Computed values

Task: estimate the LAK on r2SCAN geometries result for a Ga atom (bonded to 4 O; 3.76 Å from the defect) at an O vacancy holding one H (charge -1; as H on metal; the missing O was bonded to 1 In and 3 Zn; nearest metals Zn at 1.7 Å, Zn at 1.9 Å, Zn at 2.6 Å, In at 3.1 Å and Ga at 3.3 Å) in InGaZnO4 in the amorphous state (remark: such values missed their lab check; a learned potential made the glass; metals trap two of the electrons, and in HSE06 such forms are almost never as stable as charge +1).
Answer: C_Q(⁷¹Ga) 15.8 MHz

Task: estimate the r2SCAN+rVV10 result for the reaction Si-O + HBr → Si-Br + H-O of one molecule with one Si-O bond in Si2N2O in the amorphous state (one typical bond, r = 1.64 Å, θ(Si–O–Si) = 126°, nearest neighbors of attacked Si: 1 O and 3 N, of leaving O: 2 Si) (remark: barely checked against measurements; a learned potential made the glass; probably about 0.2 eV too low, to judge by coupled cluster on molecules; the highest of 2 saddles).
Answer: relative TS energy ΔETS (w.r.t. the gas-phase reactant and guest-free glass) 3.18 eV and activation barrier ΔE‡ referenced to the molecule's most stable precursor state at the bond 2.93 eV

Q: What does harmonic transition-state theory on rev-vdW-DF2 give for the elementary step Al(CH3)2Cl* + * → Al(CH3)2* + Cl* on RuAl(100) with Al termination (remark: this method missed its lab check on barriers)?
A: The base-10 logarithm of the forward reaction rate constant in s⁻¹ at 200 °C is 7.4, the base-10 logarithm of the forward reaction rate constant in s⁻¹ at 300 °C is 8.4, the base-10 logarithm of the forward reaction rate constant in s⁻¹ at 400 °C is 9.1, the log10 of the reverse rate constant in s⁻¹ at 300 °C, per site at unit coverages is 11.9 and the log10 of the fraction of gas-phase collisions with the surface that lead to reaction at 300 °C is 0.0.

Task: estimate the hybrid DFT (HSE06) result for N on O's site in rutile SnO2 (P42/mnm) (charge +2, spin 1/2, about C1 symmetry, nucleus: Sn with 6 O at 1.99 to 2.29 Å, 3.3 Å from the atom with the most spin) (remark: this charge is never the stable one; the isotropic part lacks core polarization).
Answer: a_iso(¹¹⁹Sn) -80.1 MHz and anisotropic part (A∥ − a)/2 of the ¹¹⁹Sn hyperfine interaction -11.3 MHz